{"formula": "gallium mononitride", "case": "Mn–Sn complex (Mn_Ga–Sn_Ga), charge +1, spin 2, about C1 symmetry, nucleus: Mn with 4 N at 1.94 to 2.06 Å, part of the defect and with the most spin", "xc": "DD-PBE0 on HSE06 geometries", "remark": "transition-metal guests' couplings missed their lab check; the orbital term is left out, and may be large", "isotropic part of the manganese-55 hyperfine interaction [MHz]": -90.6, "dipolar part T of the ⁵⁵Mn hyperfine interaction (A∥ = a_iso + 2T) [MHz]": 23.5}